Computed values

interstitial H in amorphous In-Ga-Zn-O with an In:Ga:Zn atomic ratio of 4:1:1, 174-atom sample no. 6 by DD-PBE0 + transition-state theory with r2SCAN prefactors (remark: a learned potential made the glass; the activation energy is too high, to judge by measurements) => lg(D0 / cm² s⁻¹), charge state +1, Arrhenius fit over 100–400 °C 0.5
H interstitial in amorphous In2O3, 180-atom sample no. 2 by HSE06 + transition-state theory with r2SCAN prefactors (remark: a learned potential made the glass; the activation energy is too high, to judge by measurements) => lg(D0 / cm² s⁻¹), charge state +1, Arrhenius fit over 100–400 °C -1.3